Task: estimate the PBEsol ΔSCF on r2SCAN+rVV10 geometries result for an F atom (bonded to Si of the surface; one of 2 alike) of reacted SF6 (split into F4S (with no bond to the surface) and 2 × F (on Si)) on H-terminated Si0.5Ge0.5(100)-(2×1) (one H per dimer atom) (0.82 nm⁻² coverage) (remark: its lab check passed, but had no case like this; one random arrangement of the alloy; other products may be lower).
Answer: BE(F 1s) relative to E_vac of the surface prior to adsorption (single-line experimental calibration) 690.49 eV

Task: estimate the PBEsol ΔSCF on r2SCAN+rVV10 geometries result for an F atom (bonded to 2 Mo of the surface; one of 2 alike) of reacted SF6 (split into F3S (on O) and 3 × F (on Mo)) on p(2×1)-O/Mo(110) (0.5 ML, threefold hollow) (0.89 nm⁻² coverage) (remark: its lab check passed, but had no case like this; other products may be lower).
Answer: EB(F 1s) (EF = 0, calibrated to one experimental line) 684.10 eV

Q: What does PBEsol ΔSCF on r2SCAN+rVV10 geometries give for an F atom (bonded to Mo, and to Si of the surface; one of 2 alike) of intact adsorbed MoF6 on clean (010)-oriented NiSi surface (Pnma convention, b shorter than a and c) (0.89 nm⁻² coverage) (remark: its lab check passed, but had no case like this; the thin slab distorts; the surface is metastable, as it has a lower form; partly dissociated, with a bond stretched by over 18%; at best metastable, as a reacted form is lower)?
A: The EB(F 1s) (EF = 0, calibrated to one experimental line) is 686.00 eV.

Q: What does r2SCAN ΔSCF on r2SCAN+rVV10 geometries give for an F atom (bonded to Ti of the surface; one of 2 alike) of reacted NF3 (split into N (on Si and Ti), F (on Si) and 2 × F (on Ti)) on clean C54 TiSi2(001) surface (0.64 nm⁻² coverage) (remark: its lab check passed, but had no case like this; the thin slab distorts; the surface is metastable, as it has a lower form; other products may be lower)?
A: The EB(F 1s) (EF = 0, calibrated to one experimental line) is 683.69 eV.

Q: What does r2SCAN ΔSCF on r2SCAN+rVV10 geometries give for an F atom (bonded to Hf, and to Cu of the surface; one of 2 alike) of intact adsorbed HfF4 on clean Cu(111) surface (1.14 nm⁻² coverage) (remark: its lab check passed, but had no case like this)?
A: The EB(F 1s) (EF = 0, calibrated to one experimental line) is 684.13 eV.

Task: estimate the PBEsol ΔSCF on r2SCAN+rVV10 geometries result for an F atom (bonded to Cl, and to Al of the surface) of intact adsorbed ClF3 on non-crystalline Al2O3 carrying 7.2 OH per nm² of surface (0.90 nm⁻² coverage) (remark: its lab check passed, but had no case like this; one small patch, and a learned potential made the glass; the surface is metastable, as it has a lower form; at best metastable, as a reacted form is lower).
Answer: BE(F 1s) relative to E_vac of the surface prior to adsorption (single-line experimental calibration) 689.80 eV

Task: estimate the PBEsol ΔSCF on r2SCAN+rVV10 geometries result for an F atom (bonded to N; one of 3 alike) of intact adsorbed NF3 on bare, unpassivated (100) TiN (0.86 nm⁻² coverage) (remark: its lab check passed, but had no case like this; at best metastable, as a reacted form is lower).
Answer: EB(F 1s) (EF = 0, calibrated to one experimental line) 686.84 eV

Q: What does PBEsol ΔSCF on r2SCAN+rVV10 geometries give for an F atom (bonded to C) of intact adsorbed CF on bare Ru(0001) (coverage 0.99 per nm²) (remark: its lab check passed, but had no case like this)?
A: The EB(F 1s) (EF = 0, calibrated to one experimental line) is 685.47 eV.

Q: What does r2SCAN ΔSCF on r2SCAN+rVV10 geometries give for an F atom (bonded to Ga of the surface; F-surface Ga 1.75 Å) of reacted NF3 (split into NO (with O from the slab, on O), F (on In and Zn) and 2 × F (on Ga)) on bare amorphous InGaZnO4 (coverage 0.86 per nm²) (remark: its lab check passed, but had no case like this; one small patch, and a learned potential made the glass; other products may be lower)?
A: The BE(F 1s) relative to E_vac of the surface prior to adsorption (single-line experimental calibration) is 689.97 eV.

Q: What does PBEsol ΔSCF on r2SCAN+rVV10 geometries give for an F atom (in C5H3F6O2; bonded to C; one of 6 alike) of reacted hexafluoroacetylacetone (enol) (turned into C5H3F6O2 (with H from the slab, on Si)) on silicon (100) surface in the 2×1 reconstruction with one hydrogen atom bonded to each dimer atom (0.85 nm⁻² coverage) (remark: its lab check passed, but had no case like this; other products may be lower)?
A: The BE(F 1s) relative to E_vac of the surface prior to adsorption (single-line experimental calibration) is 692.73 eV.

Q: What does r2SCAN ΔSCF on r2SCAN+rVV10 geometries give for an F atom (bonded to Hf) of intact adsorbed HfF4 on OH/4H-SiC(0001) (1 OH on every top-layer Si) (1.02 nm⁻² coverage) (remark: its lab check passed, but had no case like this; an idealized termination)?
A: The BE(F 1s) relative to E_vac of the surface prior to adsorption (single-line experimental calibration) is 688.71 eV.

Task: estimate the PBEsol ΔSCF on r2SCAN+rVV10 geometries result for an F atom (bonded to C, and to Ir of the surface) of intact adsorbed hexafluorobutadiene on Ir(111) with one fcc-bound O atom per four top-layer Ir atoms (2×2 periodicity) (0.98 nm⁻² coverage) (remark: its lab check passed, but had no case like this; at best metastable, as a reacted form is lower; a bond of the surface opens).
Answer: EB(F 1s) (EF = 0, calibrated to one experimental line) 684.93 eV

Task: estimate the r2SCAN ΔSCF on r2SCAN+rVV10 geometries result for an F atom (bonded to Mo, and to Hf of the surface) of intact adsorbed MoF6 on amorphous HfO2 with 6.7 OH per nm² (coverage 0.84 per nm²) (remark: its lab check passed, but had no case like this; one small patch, and a learned potential made the glass; partly dissociated, with a bond stretched by over 18%; a bond of the surface opens).
Answer: BE(F 1s) relative to E_vac of the surface prior to adsorption (single-line experimental calibration) 689.10 eV

Task: estimate the r2SCAN ΔSCF on r2SCAN+rVV10 geometries result for a surface F atom (bonded to 2 Ti; 1.1 Å below the surface's top heavy atom; one of 6 alike) of fluorinated anatase TiO2(101), with 5.2 terminal F and 5.2 bridging F per nm² (remark: its lab check passed, but had no case like this).
Answer: F 1s binding energy (referenced to the vacuum level, calibrated to one measured line) 691.94 eV

Task: estimate the PBEsol ΔSCF on r2SCAN+rVV10 geometries result for an F atom (bonded to Si of the surface) of reacted CF (split into C (on Si) and F (on Si)) on bare CoSi2(111), ending in a Si-Co-Si trilayer (coverage 0.91 per nm²) (remark: its lab check passed, but had no case like this; other products may be lower).
Answer: EB(F 1s) (EF = 0, calibrated to one experimental line) 684.97 eV

Task: estimate the r2SCAN ΔSCF on r2SCAN+rVV10 geometries result for an F atom (bonded to W, and to Rh of the surface; one of 3 alike) of intact adsorbed WF6 on clean Rh(111) surface (1.01 nm⁻² coverage) (remark: its lab check passed, but had no case like this).
Answer: EB(F 1s) (EF = 0, calibrated to one experimental line) 683.40 eV